DFT results

SrPt2S3 (space group P41212)
functional: DFT (r2SCAN)
nearest-neighbour Pt–S distance: 2.27 angstrom
nearest-neighbour Sr–S distance: 3.08 angstrom

LaIr6Si4 (space group P-6m2, No. 187)
functional: DFT (r2SCAN)
density of states at the Fermi level with spin-orbit coupling: 0.30 per eV per atom
cohesive energy including spin-orbit coupling: 6.39 eV per atom

K2CuGa3Se6 (space group C2/c, No. 15)
functional: r2SCAN+rVV10
Ga 4p orbital occupancy per atom: 1.7
Se 4p orbital occupancy per atom: 4.7
occupied Se 4p band centre relative to the VBM: -2.69 eV

Y4Ru3Ag (space group P4/mmm, No. 123)
functional: DFT (r2SCAN)
Y 4d orbital occupancy per atom: 2.1
centre of gravity of the occupied Y 4d states with respect to the Fermi energy: -1.86 eV
Ru 4d orbital occupancy per atom: 7.5
centre of gravity of the occupied Ru 4d states with respect to the Fermi energy: -1.58 eV
Ag 4d orbital occupancy per atom: 9.8
centre of gravity of the occupied Ag 4d states with respect to the Fermi energy: -5.23 eV

Ca4Cu3Zn (space group Pmm2, No. 25)
functional: DFT (r2SCAN)
elastic stiffness C44: 23.3 GPa
elastic stiffness C55: 22.8 GPa
elastic stiffness C66: 22.4 GPa

ordered Mg0.25Hg0.5Cd0.25Te (space group I-42m, No. 121)
functional: r2SCAN+SOC
ΔSO: 0.79 eV
valence-band spin splitting Δv: 1 meV
linear spin-splitting coefficient for holes: 0.27 eV Å
conduction band spin-splitting energy: 0.00 meV
spin-splitting coefficient α for conduction electrons: 0.09 eV Å

Na2SrI2Br2 (space group C2/m, No. 12)
functional: r2SCAN+rVV10
CBM effective mass: 0.33 m_e

Zn2Ga (space group I4/mmm, No. 139)
functional: DFT (r2SCAN)
Zn 3d orbital occupancy per atom: 10
centre of gravity of the occupied Zn 3d states with respect to the Fermi energy: -7.93 eV
Ga 4s orbital occupancy per atom: 1.6
centre of gravity of the occupied Ga 4s states with respect to the Fermi energy: -6.63 eV
Ga 4p orbital occupancy per atom: 3.2
centre of gravity of the occupied Ga 4p states with respect to the Fermi energy: -3.68 eV

CsV(SO4)2 (space group R-3, No. 148)
functional: r2SCAN+U shifted to the HSE06 gap
long-wavelength refractive index: 1.65
electronic part of the relative permittivity (εel): 2.71
index of refraction at 589 nm: 1.67
long-wavelength Δn: 0.011
birefringence (λ = 589 nm): 0.014
Abbe coefficient: 41

ordered Ge0.125Si0.875 (space group P-43m, No. 215)
functional: DFT (r2SCAN)
Ge 4s orbital occupancy per atom: 1.3
occupied Ge 4s band centre relative to the VBM: -9.35 eV
Ge 4p orbital occupancy per atom: 2.8
occupied Ge 4p band centre relative to the VBM: -3.54 eV
Si 3p orbital occupancy per atom: 2.8
occupied Si 3p band centre relative to the VBM: -3.70 eV

YNi2Cu3 (space group P6/mmm, No. 191)
functional: DFT (r2SCAN)
reflectance at 450 nm: 60 %
reflectance at 550 nm: 60 %
reflectance at 633 nm: 57 %
reflectance at 650 nm: 58 %

Ba5Mg2Sb5F (space group Cmcm, No. 63), 121Sb Mössbauer parameters
functional: r2SCAN+rVV10
average isomer shift relative to InSb: 0.97 mm/s